Calculated properties

compound  space group  theory  result
SnTaS2  P63/mmc  r2SCAN meta-GGA  smallest principal plasma frequency 2.54 eV; free-carrier plasma frequency along the direction where it is highest 5.00 eV; rms Fermi velocity 8.27 10⁵ m/s; ρλ product 25.3 10⁻¹⁶ Ω m²; resistivity–mean free path product along the most favorable axis 19.3 10⁻¹⁶ Ω m²; resistivity scaling figure of merit ρ_0 × λ (worst axis) 65.4 10⁻¹⁶ Ω m²
BiBr2F  Immm  vdW-DF-cx, at 0 K, by one route  spontaneous polarisation 0.0 μC/cm²
In3AlF6  Pnnm  r2SCAN with independent particles and HSE06's gap, where absorption reaches 1 per μm  photon energy at which the absorption coefficient reaches 1 μm⁻¹ 2.00 eV
ScAl2BC2O2  P-3m1  r2SCAN meta-GGA  high-frequency dielectric constant 4.63; frequency of the lowest-lying optical mode 128 1/cm; highest phonon frequency at Γ with the non-analytical term correction 1670 1/cm; greatest of the three principal refractive indices 2.21; largest principal component of the Born dynamical charge on scandium 4.21 e